DFT results

N8 O6 P6 Sr3 in No. 147, lithium dopant on a strontium site, site 2d at 1/3 2/3 0.12 by r²SCAN with HSE06 band edges (remark: further charges may be stable) → ZPL energy for electron capture by the 0 charge state 5.25 eV, reorganisation energy λ for electron capture by a centre of charge 0 1.22 eV, emission peak energy for radiative electron capture in charge state 0 4.03 eV, emission linewidth at 300 K for electron capture by the 0 charge state 0.78 eV
Ba1 O4 Y2 in No. 62, vacant oxygen site, site 4c at 0.07 0.25 0.57 by DD-RSH-CAM (remark: further charges may be stable) → emission linewidth at 300 K for hole capture by the +1 charge state 0.59 eV
La1 Rh1 Sn2 in No. 63, Se as a dilute alloying solute by DFT-r2SCAN (remark: it replaces Sn) → dissolution enthalpy under solute-saturated conditions 1.67 eV, volume change ΔV -3.0 Å³ per solute atom
Ag2 Hg1 Se4 Si1 in No. 121, neutral vacant silicon site, Si-rich by r²SCAN+rVV10 (remark: ends as another defect, in which one Se atom has moved into the empty site) → formation energy E$_{f}$ 3.14 eV
Cu3 Se1 Te3 V1(0001) surface in No. 160, V termination above 3 Te and, on the other side, 3 Cu termination above Se by DFT-r2SCAN → averaged surface energy E$_{surf}$ 0.57 J m-2, directionally averaged mean tensile surface stress f 0.2 N/m
diamond cubic Si in Fd-3m, Bi on Si's site next to N on Si's site by DFT-HSE06 → pair binding energy ((Bi$_\text{Si}$-N$_\text{Si}$) (q = 0) formed from Bi$_\text{Si}$ (q = +1) + N$_\text{Si}$ (q = -1), positive means attraction) 1.76 eV
Ca2IBr3 in R-3m by r²SCAN+rVV10 → vertical distance between the top and bottom atoms of a layer 3.80 Å, lattice strain on going from bulk to free-standing monolayer -0.2 %, basal spacing of the crystal 6.54 Å, shortest interlayer contact 4.01 Å
Ba1 Cu6 Ge2 S8 in No. 57, potassium dopant on a barium site by r²SCAN with HSE06 band edges → (0/-1) acceptor level above the valence band 0.09 eV, (0/-1) acceptor level below the conduction band 2.00 eV
C1 Co1 Fe1 Ge2 Y2(001) surface in No. 8, YGe termination above Fe by DFT-r2SCAN → workfunction 3.23 eV
Cu3 Ti2(001) surface in No. 139, Cu termination above Ti by DFT-r2SCAN → μ$_{loc}$ (topmost Ti atoms) 0.85 μ_B
LaZnSn in P63/mmc, (10-10) surface, ending in 0.5 La (out of 2 La) over Zn (out of ZnSn), Sn (out of ZnSn), 1.5 La (out of 2 La) and ZnSn by DFT-r2SCAN → workfunction 2.69 eV
Bi2 O11 Ti4 in No. 15, neutral vacant bismuth site, Bi-rich by DFT-r2SCAN → unrelaxed defect formation energy 8.59 eV, variation of the total magnetic moment 1 μ_B
Nb0.5Zr0.5B2 in P6/mmm, random alloy by DFT-r2SCAN → volume 9.7 Å³ per atom
ZnSb2F12 in P-1, (001) surface, ending in F over F, F and Sb by r²SCAN+rVV10 → calculated surface bandgap E$_{g}$ 5.03 eV
anti-Ruddlesden-Popper Ca4Sb2O in I4/mmm, Li on Ca's site, site 4c at 0 0.5 0, in the growth that favours it most by r²SCAN+rVV10 with HSE06 band edges → charge-state 0 formation energy (E$_{F}$ at the VB maximum) 0.82 eV, charge-state -1 formation energy (E$_{F}$ at the VB maximum) 0.83 eV
Mg2 N3 P1 in No. 36, lithium interstitial by r²SCAN with HSE06 band edges (remark: further charges may be stable) → number of unpaired electrons per defect of charge +1 0.00, number of unpaired electrons per defect of charge 0 1
Be4Te3Se in P-4m2, V on Be's site, site 2g at 0 0.5 0.61 by DFT-HSE06 → (+1/0) donor level above the valence band 0.38 eV, (+1/0) donor level below the conduction band 2.25 eV, (0/-1) acceptor level above the valence band 2.42 eV, (0/-1) acceptor level below the conduction band 0.20 eV
monoclinic HfO$_{2}$, palladium interstitial by DFT-HSE06 → (+2/+1) double donor level above the valence band 2.92 eV, (+2/+1) double donor level below the conduction band 2.80 eV, (+1/0) donor level above the valence band 3.15 eV, (+1/0) donor level below the conduction band 2.56 eV, (0/-2) transition level above the valence band 4.99 eV, (0/-2) transition level below the conduction band 0.72 eV
Al1 Ca1 Pd1(010) surface in No. 57, a half-occupied layer of Al termination above Ca by DFT-r2SCAN → Δz of surface Al (positive away from the slab center) -0.22 Å
Ba4FeTaO8 in Cmmm, (111) surface, ending in O over 2 Ba, from the bulk band edges by DFT-HSE06 → ionization potential 4.30 eV
sulvanite Cu$_{3}$NbS$_{4}$(110) surface, a half-occupied layer of Cu$_{2}$S$_{2}$ termination above CuNbS$_{2}$, from the bulk band edges by DFT-r2SCAN → ionization potential 5.03 eV
orthorhombic LaScO3 in Pnma, La vacancy, in the growth that favours it most by r²SCAN with HSE06 band edges → charge-state +3 formation energy (E$_{F}$ at the VB maximum) 2.96 eV, charge-state +2 formation energy (E$_{F}$ at the VB maximum) 3.11 eV, charge-state +1 formation energy (E$_{F}$ at the VB maximum) 3.88 eV, charge-state 0 formation energy (E$_{F}$ at the VB maximum) 5.25 eV, charge-state -1 formation energy (E$_{F}$ at the VB maximum) 6.42 eV, charge-state -2 formation energy (E$_{F}$ at the VB maximum) 7.35 eV
Al1 Cu3(101) surface in No. 139, a half-occupied layer of Cu termination above Cu and Al by DFT-r2SCAN → workfunction 4.31 eV
BaSr2AlO4F in I4/mcm, (100) surface, ending in Sr over 2 O, from the bulk band edges by DFT-HSE06 → ionization potential 4.86 eV
Br2 F1 Y1 in No. 194 by r²SCAN+rVV10 → minimum yttrium–fluorine bond distance d$_{min}$ 2.28 Å, minimum yttrium–bromine bond distance d$_{min}$ 2.99 Å
C$_{10}$H$_{20}$CaN$_{2}$O$_{8}$S$_{2}$(011) surface in No. 2, O termination above 2 H by r²SCAN+rVV10 → Δz of surface O (positive away from the slab center) 0.01 Å
hcp Tc(0001) surface, Tc termination above Tc by DFT-r2SCAN → specific surface energy 2.34 J m-2
Cr1 S3 Y1(121) surface in No. 62, 3 S termination above S, from the bulk band edges by DFT-r2SCAN → electron affinity χ 5.42 eV
wurtzite GaP, phosphorus self-interstitial by r²SCAN with HSE06 band edges → E$_{ZPL}$ (hole capture, initial charge -1) 1.16 eV, lattice reorganization energy λ (h⁺ capture, initial q = -1) 0.28 eV, mean phonon energy E$_{ph}$ for capture of a hole by the -1 charge state 28 meV, lower bound on the Huang–Rhys factor S for hole capture in charge state -1 9.9, classical activation energy for non-radiative capture of a hole by the defect with charge -1 0.69 eV, peak emission energy E$_{em}$ for hole capture at charge -1 (if radiative) 0.88 eV
As2 Sc1 Ti2 Zr1(001) surface in No. 107, Zr termination above As by DFT-r2SCAN → workfunction 2.90 eV
beta-SbO$_{2}$, vacant oxygen site, site 8f at 0.19 0.45 0.68 by r²SCAN with HSE06 band edges → (+2/0) transition level above the valence band 1.60 eV, (+2/0) transition level below the conduction band 1.92 eV, (0/-1) acceptor level above the valence band 2.49 eV, (0/-1) acceptor level below the conduction band 1.02 eV, (-1/-2) double acceptor level above the valence band 2.62 eV, (-1/-2) double acceptor level below the conduction band 0.90 eV
CsCl-type VFe(111) surface, Fe termination above V and, on the other side, V termination above Fe by DFT-r2SCAN → averaged surface energy E$_{surf}$ 2.65 J m-2, directionally averaged mean tensile surface stress f 1.0 N/m